First-principles data

bixbyite indium sesquioxide, vacancy on the In sublattice neighboring a substitutional Zn impurity at the In site (V_In–Zn_In), charge -1, spin 1/2, on the In site with 6 O at a mean 2.18 Å and the In site with 6 O at a mean 2.19 Å, about C1 symmetry, nucleus: In with 6 O at 2.11 to 2.47 Å, 2.47 Å from the atom with the most spin / HSE06 / ¹¹⁵In nuclear quadrupole coupling constant 293 MHz / electric field gradient asymmetry parameter 0.30 / ∫(ρ↑ − ρ↓) dV over the atom's Voronoi cell -0.002 electrons / atomic s spin population ρ_s (PAW sphere) -0.001 electrons / p-orbital spin population in the atom's PAW sphere -0.001 electrons
InGaZnO4 in P2/m, vacancy of Zn next to a vacancy of Zn, Ga and Zn ordered in rows, charge -1, spin 1/2, about C1 symmetry, nucleus: In with 6 O at 2.08 to 2.27 Å, 4.67 Å from the atom with the most spin / PBEsol on HSE06 geometries / ¹¹⁵In nuclear quadrupole coupling constant 232 MHz / ∫(ρ↑ − ρ↓) dV over the atom's Voronoi cell 0.001 electrons